Calculated properties

r²SCAN+rVV10 run on Pm-3m LaAlO3(110) on P-4m2 HgCdTe2(112) [zincblende (110)] finished: work of separation = 0.371 J m-2, closest atomic contact across the interface = 2.23 angstrom, interface dipole barrier = -0.453 eV
r²SCAN+rVV10 run on Fd-3m ZrMo2(110)/Fm-3m titanium nitride (100) stack finished: work of separation = 2.97 J m-2, closest atomic contact across the interface = 2.11 angstrom, interfacial contact potential = 1.14 eV
r²SCAN+rVV10 run on C2/m SrBi2O4(100)/Pnma gadolinium aluminate (001) stack finished: work of separation = 0.591 J m-2, closest atomic contact across the interface = 2.34 angstrom, interface dipole barrier = -1.25 eV
r²SCAN+rVV10 run on La3InTe2 (Immm, no. 71) finished: mass density = 6.34 g cm⁻³, E_hull (compound itself excluded from the hull) = 26 meV/atom, energy of cohesion = 4.82 eV atom⁻¹, D(EF) = 0.30 per eV per atom